Simulation summary

[r2SCAN+rVV10] InP(001)-(2×2), H-covered, neutral Se atom on P's site, one H on each dimer, 1.39 nm² cell (remark: this method missed its lab check; includes a rearrangement of the surface): segregation energy from the ninth atomic layer to the top atomic layer (a covered site) (negative if favourable) = -0.02 eV